Compound & Space group & System & Theory & Remark & Result \\
\hline
Ge(111) surface with each topmost Ge atom bonded to one F atom & - & etch step (*Ge)3GeF + H(g) → (*Ge)2GeHF + *Ge• (H• breaking the Ge-Ge back bond), cell area 1.25 nm² & r2SCAN+rVV10 & - & product Ge-H bond length (new bond) 1.53 angstrom \\
a-In–Ga–Zn–O with cation ratio In:Ga:Zn = 3:2:1 & - & O atom (neighbours Ga at 1.82 Å (which has 4 O), In at 2.08 Å (6 O), In at 2.14 Å (6 O)), defect-free, melt-quenched sample 1, broadened by 1 eV, energy scale aligned to the experimental peak of ZnO & LAK with a full core hole on r2SCAN geometries & such values missed their lab check; a learned potential made the glass & leading-edge position of the O K-edge XAS at σ$_{abs}$ = 0.25 Mb 531.77 eV; normalized first moment of the O K-edge XAS spectrum over 528–548 eV 538.44 eV; position of the 1st of 4 absorption peaks at the O K edge 534.3 eV; photon energy of O K-edge absorption peak 2 of 4 536.0 eV; hν at O K-edge XAS peak 3 of 4 539.3 eV; E$_{peak}$ (O K-edge XAS, peak 4 of 4) 546.6 eV \\
Al,Mo co-doped antipolar orthorhombic Pbca Hf$_{0.5}$Zr$_{0.5}$O$_2$ with 12.5% Al and 6.25% Mo on the cation sites & - & zero stress, one Hf$_{13}$Zr$_{13}$Al$_4$Mo$_2$O$_{64}$ special quasirandom structure (SQS) & PBEsol & not checked against measurements & energy relative to the polar orthorhombic Pca2_1 phase 25.3 meV per formula unit \\
reaction Ir(EtCp)(chd)* + H* → Ir(chd)* + EtCpH* on Ir(211) precovered with 5.5 H per nm² & - & 1.82 nm² cell, EtCpH: 1-ethylcyclopentadiene, chd: 1,3-cyclohexadiene & r2SCAN+rVV10//rev-vdW-DF2 & the same calculation in rev-vdW-DF2 missed its lab check on clean surfaces' barriers; an adsorbate's ring lies on the surface, and has nearly left its metal & activation barrier from reactants adsorbed at infinite separation 1.92 eV \\
an extra Ag atom in amorphous Si2N2O & - & charge +1, mean over cells & r2SCAN+rVV10 on r2SCAN geometries & not checked against measurements; a learned potential made the glass; the guest binds to a flaw of the glass in some cells & overall barrier to travel 10 Å from the most stable position 2.37 eV \\
bare Cu(110) & - & ordered monolayer of the thiol C4H10S (R-SH → RS* + ½ H2, R = butyl), 3.72 molecules per nm², 1 per cell & rev-vdW-DF2 & this kind of calculation missed its lab check; without the metal adatoms that real thiolates bind & adlayer thickness from the outermost atom of the uncoated surface to that of the adsorbates, disregarding hydrogen 4.8 angstrom \\
low quartz (silica) & - & Al$_\text{Si}$-Li$_\text{i}$ associate, most favourable atomic arrangement for each defect charge & r2SCAN & not checked against measurements & V$_{rel}$ (q = 0) 15.1 Å3; dE_f/dε for biaxial strain in the (001) plane, tension positive, q = 0 -79 meV/%; strain derivative of the defect formation energy for uniaxial stress along [100] (tensile strain positive), charge state 0, minimum over defect orientations -43 meV/%; rate of change of the formation energy with uniaxial-stress tensile strain along [100], q = 0, highest value over orientations -12 meV/% \\
MgO & Fm-3m & F on O's site next to Na on Mg's site, charge 0, atom: Na with 5 O at 2.19 to 2.21 Å and 1 F at 2.22 Å, part of the defect & HSE06 ΔSCF on r2SCAN geometries & such values missed their lab check, which had only other elements & Na 1s core-level binding energy shift relative to substitutional Na on the Mg site in charge state -1 0.86 eV \\
amorphous Ga-Zn oxide (Ga:Zn = 1:2) & - & O atom (bonded to 4 Zn; 3.01 Å from the defect) at an O vacancy (charge +2; the missing O was bonded to 1 Ga and 3 Zn; nearest metals Zn at 2.1 Å, Ga at 2.3 Å, Zn at 2.5 Å, Zn at 2.7 Å and Zn at 2.9 Å) & HSE06 on r2SCAN geometries & such values missed their lab check; a learned potential made the glass; includes a lasting rearrangement of the glass & ¹⁷O C_Q -1.87 MHz \\
RhSi & Pnma & Ag on Rh's site, rich limits set by the pure elements or spontaneous vacancies, ignoring other compounds & RPBE on r2SCAN geometries & not checked against measurements & heat of solution of bulk silver at the Rh-rich limit 2.23 eV; heat of solution of bulk silver at the Si-rich limit 0.65 eV \\
gas-phase conversion of SiHI(CH$_3$)$_2$ to SiHI$_2$CH$_3$ via protonolysis by HI with release of CH$_4$ & - & - & CCSD(T)//ωB97X-D3(BJ) & the same calculation in ωB97M-V missed its lab check on activation energies; its basis overbinds saddles with such heavy atoms, so the barrier is probably too low & activation enthalpy at 298 K relative to the separated reactants on the singlet surface 161.3 kJ/mol \\
InGaZnO4 & P2/m & Os on Ga's site, Ga and Zn ordered in rows, charge 0, spin 3/2, about Cs symmetry, nucleus: O with 2 Ga at 1.87 to 2.14 Å and 2 Zn at 1.98 Å, 3.63 Å from the atom with the most spin & PBEsol on HSE06 geometries & - & ¹⁷O A$_{iso}$ -7.69 MHz; ¹⁷O dipolar hyperfine coupling T (A∥ = a$_{iso}$ + 2T) -0.80 MHz; ¹⁷O quadrupolar coupling constant C$_Q$ -2.30 MHz; Voronoi spin population of the atom 0.018 electrons \\
interstitial H in amorphous In-Sn-Zn oxide (In:Sn:Zn = 3:1:2) & - & - & DD-PBE0 + transition-state theory with r2SCAN prefactors & a learned potential made the glass; the activation energy is too high, to judge by measurements on In-Ga-Zn oxides & standard deviation among samples of the activation energy of the defect diffusivity D, charge +1, 100 to 400 °C 0.07 eV \\
zircon-type ZrSiO$_4$ & - & Al$_\text{i}$, most stable configuration on the diffusion path & HSE06 & not checked against measurements & algebraically smallest eigenvalue of P$_{ij}$, the elastic dipole tensor, in the +3 charge state with E$_F$ at the valence-band edge (positive if the crystal expands) 6.7 eV; middle of the three eigenvalues of the elastic dipole P, charge state q = +3, Fermi level pinned at the VBM, P > 0 for expansion 11.3 eV; largest principal elastic dipole component, q = +3, Fermi level referenced to and set at the VBM (positive sign for lattice dilation) 18.8 eV \\
complexation reaction [Mo(H$_2$O)$_6$]³⁺ + C$_4$H$_4$O$_6$²⁻ = [Mo(C$_4$H$_4$O$_6$)(H$_2$O)$_3$]⁺ + 3 H$_2$O in water & - & ligand, in any protonation state: L-tartrate & r2SCAN-D4/SMD//B3LYP-D4 with 12 explicit outer waters & the same calculation in ωB97M-V/SMD missed its lab check; the method's mean absolute error on like measurements is 2.9 log units & log10 K$_{assoc}$ at T = 25 °C 9.9 \\
(111)-oriented CaTiO$_3$/CaHfO$_3$ perovskite superlattice & - & 1/1 cation-plane sequence, zero-stress P21/c structure, pseudocubic axis convention a ≤ b ≤ c & LDA & the same calculation in PBEsol on the r2SCAN+rVV10 structure missed its lab check & clamped-ion permittivity ε$_∞$,a 5.22; ε$_∞$ along b 5.28; ε^∞_cc 5.28 \\
amorphous Ta$_2$O$_5$ with a surface OH density of 4.7 nm⁻² & - & reaction O-AlMe2* + H2O → O-AlMe(OH)* + CH4 (co-reactant's ligand exchange; following O-H* + AlMe3 → O-AlMe2* + CH4; the grafted Al is bonded to one O and one OH of the surface), cell area 1.27 nm² & transition-state theory on rev-vdW-DF2//r2SCAN+rVV10 & r2SCAN+rVV10 missed its lab check on barriers; a lower path may exist; one patch of a glass that a learned potential made & log10(k$_f$/s⁻¹) at 300 °C starting from the adsorbed pre-reaction complex 4.3; log10(k$_f$/s⁻¹) at 400 °C starting from the adsorbed pre-reaction complex 5.4 \\
otherwise H-covered Si(110) & - & band of the antisymmetric deformation of GeH3 bonded to Ge (2 modes per cell) at the reacting site after the step GeH4(g) → GeH3* + H* (at two bonded surface atoms (bare Ge and bare Ge)), 1.3 nm² cell & PBEsol & not checked against measurements; the product may have lower forms; rough, from few k-points & IR intensity per cell summed over both in-plane directions 140 km/mol \\
parallel-stacked GaTe bilayer (GaSe structure) along the AbbA BccB → AbbA CaaC sliding path & - & stacking notation starts at the bottom, capitals mark anions & rev-vdW-DF2 & not checked against measurements; sensitive to the choice of valence shells & shear domain wall energy γ$_{DW}$ from the Frenkel-Kontorova model 0.702 eV/nm; tensile-type domain boundary energy (Frenkel-Kontorova) 1.123 eV/nm; tensile domain-wall width w from the Frenkel-Kontorova (FK) model 6.12 nm \\
indium zinc oxide (amorphous, 5 In per 1 Zn) & - & In atom (with a share of the trapped electrons; neighbours O at 2.11, 2.14, 2.19 and 2.27 Å; nearest metal In at 2.87 Å; 4.05 Å from the defect) at interstitial H (charge -1; as a hydroxyl; nearest metals Zn at 2.5 Å, Zn at 2.6 Å, In at 2.7 Å, In at 2.7 Å and In at 2.8 Å) & r2SCAN ΔSCF & not checked against measurements; a learned potential made the glass; it may ionize in a larger cell; metals trap two of the electrons, and in HSE06 such forms are almost never as stable as charge +1; without the cell's charged background, about 0.2 eV higher per unit of positive charge & In 3d core-level binding energy shift relative to the In average in the defect-free film -0.47 eV \\
Si vacancy near the interface between SiO$_2$ and relaxed Si$_{0.25}$Ge$_{0.75}$(001) & - & 1.0 Å into the Si0.25Ge0.75 from interface 1, at a site bonded to 1 Ge + 1 O + 2 Si & HSE06 & one site in one model; the defect moves or rebonds away from this site; its rebonding leaves an atom further out short of a bond; this method missed its lab check & A$_{iso}$(73Ge) of the atom with the highest spin population, q = -3 -378.3 MHz \\
the reaction Rh(cyclo[CCH2CH2CHCHCH2CH2CH])(acac)* → Rh(acac)* + cyclo[CCH2CH2CHCHCH2CH2CH]* on Rh(211) & - & acac: acetylacetonate & harmonic transition-state theory on r2SCAN+rVV10//rev-vdW-DF2 & the same calculation in rev-vdW-DF2 missed its lab check on barriers; the slab's lower magnetic state isn't used & log10 of the backward rate constant in site⁻¹ s⁻¹ at 300 °C and unit coverages 8.3 \\
β-Si$_3$N$_4$(0001) surface with 6.0 OH groups and 6.0 NH groups per nm² & - & etch step (*N)2(*NH)Si(OH) + H2O(g) → (*N)(*NH)Si(OH)2 + *NH (H2O breaking the Si-N back bond (to *N), with a neighbouring group of the surface as the proton's relay), cell area 1.50 nm² & r2SCAN+rVV10 & not checked against measurements; the surface is metastable, as it has a lower form & ΔE$_{ads}$ prior to reaction (< 0 when bound) -0.64 eV; reaction energy from separated reactants to product 0.65 eV; ΔE$_{rxn}$ (separated reactants → product, best site found) -0.04 eV \\
bilayer of HfSSe (S-Hf-Se from the bottom) on GaSe with its upper layer shifted 5/6 of the cell's long diagonal from AbbA AcB stacking & - & notation read upward, anions as capital letters, coherently strained to a shared lattice, AbbA-BaC at 1/3 & r2SCAN+rVV10 & not checked against measurements & ΔE$_{stack}$ w.r.t. AbbA BaC 35.09 meV per unit cell; interlayer gap Δz between the interfacial atomic planes 3.508 angstrom; electrostatic potential step Δφ across the slab (vacuum above minus below) -123.8 mV \\
a-In–Ga–Zn–O with cation ratio In:Ga:Zn = 1:1:2 & - & Zn atom (neighbours O at 1.94, 2.01, 2.04 and 2.07 Å; nearest metal Zn at 2.89 Å; 5.28 Å from the defect) at an O vacancy (charge +1; the missing O was bonded to 2 Ga and 1 Zn; nearest metals Ga at 1.9 Å, Zn at 2.3 Å, Ga at 2.4 Å, Zn at 3.1 Å and Ga at 3.5 Å) & LAK on r2SCAN geometries & a learned potential made the glass; this form is never the stable one in HSE06 & s-channel spin population in the atom's projector augmented-wave sphere 0.006 electrons; α minus β p-electron population in the atom's PAW sphere 0.004 electrons; d contribution to the atomic spin moment inside the PAW sphere 0.002 electrons \\
amorphous SnO2 & - & reaction Sn-O + CH3OH → Sn-OCH3 + H-O of one molecule with one Sn-O bond, at one 2.13 Å bond picked as typical, with the attacked Sn bonded to 6 O, and the leaving O to 3 Sn at angles of 99° and 105° to the bond & r2SCAN+rVV10 & a learned potential made the glass; the molecule falls apart with no barrier; the attacked bond doesn't fully break & theoretical E$_g$(Γ) of the product cell 1.09 eV \\
aqueous conversion of [Sc(C2H7O7P2)(H2O)6]²⁺ (square antiprismatic, singlet, ligand bound by 2 phosphoryl O, protonated at alcohol O and phosphoryl O ×3) to [Sc(C2H7O7P2)(H2O)5]²⁺ (capped trigonal prismatic, singlet, ligand bound by 2 phosphoryl O, protonated at alcohol O and phosphoryl O ×3) & - & balanced by liquid water; ligand, in any protonation state: 1-hydroxyethane-1,1-diphosphonate & PBE0-D3(BJ)/SMD//B3LYP-D4 with no outer waters & not checked against measurements & standard-state Gibbs free energy change (25 °C) -10.8 kJ/mol \\
product complex of the gas-phase ligand exchange Ni(CH2CHCH2)Cp + GeH4 → NiHCp + GeH3CH2CHCH2 & - & in the singlet electronic state & r2SCAN-D4//ωB97X-D3(BJ) & not checked against measurements & enthalpy minus the summed enthalpies of the isolated reactants, all at 298 K -7.3 kJ/mol \\
wurtzite gallium nitride & - & Si$_\text{Ga}$-N$_\text{i}$ associate, charge +1, spin 1/2, about Cs symmetry, nucleus: Ga with 4 N at 1.91 to 1.94 Å, 2.6 Å from the atom with the most spin & HSE06 & the isotropic part lacks core polarization & A$_{iso}$(⁶⁹Ga) 109 MHz; ⁶⁹Ga anisotropic hyperfine parameter b (A∥ = a + 2b) 16.8 MHz \\
indium zinc oxide (amorphous, 1 In per 3 Zn) & - & In atom (bonded to 4 O; to 5 O without the defect; 2.39 Å from the defect) at an O vacancy (charge +2; the missing O was bonded to 1 In and 3 Zn; nearest metals Zn at 2.4 Å, In at 2.4 Å, Zn at 2.5 Å, Zn at 2.7 Å and Zn at 2.9 Å) & LAK on r2SCAN geometries & such values missed their lab check, which had only other elements; a learned potential made the glass; the sign means little, as η is near 1 & nuclear quadrupole interaction constant C_Q(¹¹⁵In) 232 MHz \\
gallium zinc oxide (amorphous, 5 Ga per 1 Zn) & - & O atom (bonded to 2 Ga and 2 Zn at 1.91 to 2.12 Å), pristine structure from quench run 4 & r2SCAN & such values missed their lab check; a learned potential made the glass & ¹⁷O C_Q -2.32 MHz; electric-field-gradient (EFG) asymmetry η 0.62 \\
indium zinc oxide (amorphous, 2 In per 1 Zn) & - & O atom (neighbours Zn at 2.00 Å (which has 4 O), Zn at 2.02 Å (5 O), In at 2.11 Å (6 O), In at 2.19 Å (6 O)), defect-free, melt-quenched sample 1, broadened by 1 eV, energy scale aligned to the experimental peak of ZnO & r2SCAN with a full core hole & not checked against measurements; a learned potential made the glass & O K-edge XANES peak height (absolute cross section, peak 1 of 3) 0.83 Mb; O K-edge absorption cross section at the 2nd of 3 peaks 0.81 Mb; σ$_{abs}$ at the 3rd of 3 O K-edge peaks 0.79 Mb \\